Calculated properties

With DFT (r2SCAN), we obtain for a (201)-oriented surface of orthorhombic SrO₂ (strontium oxide) in Pnma (O termination above Sr) a calculated band gap at the surface of 2.74 eV. With DFT (r2SCAN), we obtain for the cubic CsBC₃BrF₉(100) surface in P2₁3 (F termination above 2 F, F and CF, from the bulk band edges) an electron affinity of 1.10 eV. Calculations on a randomly mixed alloy of Sr₃Fe₃Nb₀.₄Sb₀.₆Si₂O₁₄ in P321 with r²SCAN+U yield a mean nearest-neighbor Nb–O bond distance of 1.99 Å and a mean nearest-neighbor Sb–O bond distance of 1.98 Å. Calculations on an Al-on-Si antisite defect in monoclinic Al₂Si₂O₇ in C2/c with r²SCAN with HSE06 band edges yield a (0/1-) acceptor level above the valence band of 1.66 eV and a (0/1-) acceptor level below the conduction band of 5.53 eV. Calculations on H in an interstitial position in monoclinic ordered Mg₀.₅Cd₀.₅O in Cm with r²SCAN with HSE06 band edges yield a (1+/0) donor level above the valence band of 2.36 eV and a (1+/0) donor level below the conduction band of 0.06 eV. With r²SCAN with HSE06 band edges, we obtain for N on O's site in 2H-BaNiO3 in P63/mmc a free-to-bound emission linewidth at 300 K (hole capture in charge state -1) of 0.44 eV. With r²SCAN+rVV10, we obtain for a (100)-oriented surface of orthorhombic Ba₂MgHfSe₅ (barium magnesium hafnium selenide) in Cmc2₁ (Ba₂MgHfSe₅ termination above Ba₂MgHfSe₅, from the bulk band edges) a VBM depth below vacuum of 4.93 eV. With r²SCAN with HSE06 band edges, we obtain for a Te-on-F antisite defect in tetragonal Sr₂TeF₂ in I4/mmm a (0/1-) acceptor level above the valence band of 1.07 eV and a (0/1-) acceptor level below the conduction band of 2.05 eV. With DFT (r2SCAN), we obtain for the (100) surface of SrCu2S2 in Pnma (ending in S over 2 Sr, from the bulk band edges) a VBM depth below vacuum of 3.59 eV. Calculations on the (110) surface of C2H6KN4O4P in Fdd2 (ending in H over O, N, C (out of CH2), 2 H (out of CH2), H, ON, OH2, 2 N and O, from the bulk band edges) with hybrid DFT (HSE06) yield a VBM depth below vacuum of 7.58 eV. Calculations on a (011)-oriented surface of orthorhombic YMgScSe₄ (yttrium magnesium scandium selenide) in Imma (a half-occupied layer of Y termination above Mg, from the bulk band edges) with hybrid DFT (HSE06) yield a VBM depth below vacuum of 5.37 eV. Calculations on a pair made of a C-on-Si antisite defect and O in an interstitial position in 4H-SiC with hybrid DFT (HSE06) (remark: C_Si–O_i(+1) can rearrange into a lower defect; C_Si–O_i can rearrange into a lower defect) yield a (1+/0) donor level above the valence band of 1.02 eV and a (1+/0) donor level below the conduction band of 2.12 eV. Calculations on the monoclinic C₉H₁₀AgNO₂(012) surface in P2₁ (H (out of CNH₃) termination above CH₂ (out of Ag₂C₃H₂), a half-occupied layer of C, 2 C, CH₃ (out of CH₄), CH, 2 H (out of CH₂), O, 2 H, CNH₂ (out of CNH₃) and CH, from the bulk band edges) with hybrid DFT (HSE06) yield a VBM depth below vacuum of 6.09 eV. Calculations on a pair made of Si substituting for Ga and the In vacancy in CuAu-I ordered In₀.₅Ga₀.₅As in P4̄m2 (an ordered alloy) with hybrid DFT (HSE06) (remark: Si_Ga–v_In(-1) can rearrange into a lower defect; Si_Ga–v_In(-2) can rearrange into a lower defect; Si_Ga–v_In can rearrange into a lower defect) yield a (1-/2-) double acceptor level above the valence band of 0.48 eV and a (1-/2-) double acceptor level below the conduction band of 0.15 eV. Calculations on monoclinic SnGe₂F₈ in C2/m with hybrid DFT (HSE06) yield a calculated single-layer band gap of 4.90 eV. With hybrid DFT (HSE06), we obtain for the (001) surface of Ba2FeO3F in P4/nmm (ending in F over Ba, from the bulk band edges) a VBM depth below vacuum of 4.42 eV. With r²SCAN+rVV10, we obtain for the tetragonal Bi₃O₂Se₃(001) surface in I4/mmm (Se termination above Bi) a direction-averaged surface stress (tensile positive) of 0.6 N/m. Calculations on the tetragonal Sr-Mg-Ga compound SrMgGa₃(001) surface in I4̄m2 (a half-occupied layer of Sr termination above Ga) with DFT (r2SCAN) yield an outward displacement of the outermost Sr atoms relative to the slab centre of -0.15 Å. Calculations on the (100) surface of TmCoSn in Pnma (ending in Tm over Co) with DFT (r2SCAN) yield an electron work function of 2.68 eV. With hybrid DFT (HSE06), we obtain for the orthorhombic TiBaO₃(100) surface (a half-occupied layer of BaO termination above TiO₂, from the bulk band edges) an electron affinity of 1.04 eV. Experimentally, TiBaO3 (phase not stated) has an electron affinity of 3.82 eV (conduction band minimum relative to vacuum). With hybrid DFT (HSE06), we obtain for S on P's site in AlSiP3 in Pnma (site 4c at 0.11 0.25 0.09) a (1+/0) donor level above the valence band of 0.86 eV and a (1+/0) donor level below the conduction band of 0.01 eV. Calculations on the Te vacancy in triclinic Ti₃Bi₆TeO₁₈ in P1 (in the growth that favours it most) with r²SCAN with HSE06 band edges yield a defect formation energy at the valence band maximum (q = -4) of 12.49 eV and a defect formation energy at the valence band maximum (q = -6) of 15.36 eV. Calculations on H in an interstitial position in orthorhombic LaS₂ (in the growth that favours it most) with r²SCAN with HSE06 band edges yield a formation energy ΔE_f with the Fermi level at the center of the bandgap of 0.73 eV. With hybrid DFT (HSE06), we obtain for a pair made of La substituting for Hf and P substituting for Si in hafnon (HfSiO₄) (remark: La_Hf–P_Si(-4) has rearranged away from the named sites; some electrons of La_Hf–P_Si(-4) may be the host's own; La_Hf–P_Si(-4) may not be converged; shallow levels aren't counted) a lowest stable charge state of -4 e.